Calculated properties

crystal	symmetry	system	theory	net p spin on the atom (in its PAW sphere) [electrons]
wurtzite AlN	P63mc	S on N's site next to Si on Al's site, charge +1, spin 1/2, about Cs symmetry, nucleus: N with 1 Si at 1.77 Å and 3 Al at 1.91 to 1.94 Å, 1.77 Å from the atom with the most spin, mean of 2 alike	HSE06	0.038